1. AlN(101̄0) with Al-OH and N-H surface groups, one on each top Al and N atom, reaction O-H* + InMe3 → O-InMe2* + CH4 (first ligand exchange), surface cell area 0.93 nm²: r2SCAN+rVV10 R(H-C) in the transition-state geometry, new bond 1.56 angstrom, R(In-O) in the transition-state geometry, new bond 2.49 angstrom, R(O-H) in the transition-state geometry, bond broken 1.11 angstrom, R(In-C) in the transition-state geometry, bond broken 2.51 angstrom, lower limit of the transition-state imaginary frequency 566 cm⁻¹